Calculated properties

- Si0.5Ge0.5(100)-(2×1), with one H on each dimer atom, etch step (*Si)2(*SiH)GeF + HF(g) + H2O(g) → (*Si)2GeF2 + *SiH2 + H2O(g) (HF breaking the Ge-Si dimer bond, with H2O as the proton's relay), at a site where one Ge atom starts bonded to F at 1.76, Si at 2.40, Si at 2.41, Si at 2.45 Å, 1.22 nm² cell: r2SCAN+rVV10 (remark: one random arrangement of the alloy) zero-point energy correction to the activation barrier, relative to the adsorbed state -0.09 eV, zero-point vibrational energy correction to the TS energy, with separated reactants as the zero of energy 0.09 eV, ZPE correction to the co-adsorption energy of the two molecules in the pre-reaction state 0.18 eV, ZPVE correction to ΔE_rxn (separated products relative to separated reactants) 0.02 eV
- α-cristobalite SiO2(101) with 4.9 single silanols per nm², etch step (*O)HfF3 + HCl(g) → *OH + HfClF3(g) (HCl breaking the last Hf-O back bond; once the site has reacted with 2 HF; Hf in place of the reacting Si atom; the site also has a dative bond to *OH), 1.63 nm² cell: r2SCAN+rVV10 (remark: the reference surface relaxed to a lower form; the saddle covers only a later part of the step) ΔZPE‡ (relative to the adsorbed state) -0.04 eV, change in zero-point energy from the separated reactants to the transition state 0.04 eV